DFT results

Task: estimate the PBEsol result for HgGaAlSe4 in I-4.
Answer: cell volume per atom 25 Å3/atom

Task: estimate the PBEsol result for ZrGaCd2 in I4/mmm.
Answer: density of states within about 0.2 eV of the Fermi energy 0.760 states/eV per atom, average vF 4.491 10⁵ m/s, Hill-averaged shear modulus GH 25.13 GPa, Young's modulus (Voigt–Reuss–Hill average) 68.98 GPa, elastic constant C11 119.4 GPa and elastic constant C12 111.1 GPa

Q: What does PBEsol give for BaMgF2 in R-3m?
A: The E_f is -2.6 eV/atom.

Q: What does GFN1-xTB (tight binding) give for Pd7Tl in I4/mmm?
A: The cell volume per atom is 17 Å3/atom.

Task: estimate the r2SCAN result for SrMg2Si2O7 in Imm2.
Answer: D_calc 3.864 g/cm^3, nearest-neighbor distance averaged over all atoms 1.825 Å, cell parameter a 3.660 Å, unit-cell parameter b 14.19 Å, c-axis length 5.038 Å and average Si-site bond length (5 nearest neighbors) 1.747 Å

Task: estimate the SevenNet-0 (machine-learned potential) result for Y3Ru2Ni in P4/mmm (ε_biax = -1% in the (110) plane).
Answer: lowest ω_opt(Γ) (< 0 if imaginary) 54.48 1/cm

Task: estimate the PBEsol result for Sr2Ru2NiIrAs4 in C222 (-2.4% biaxial strain in the (010) plane).
Answer: calculated band gap Eg 0.0 eV

Task: estimate the PBEsol result for Mg2Ni4As3P in Amm2 (remark: doubtful: the cell and its end members may not have kept one structure).
Answer: alloy formation enthalpy from the I4/mmm parent compounds MgNi2P2 and MgNi2As2 -0.808 meV/atom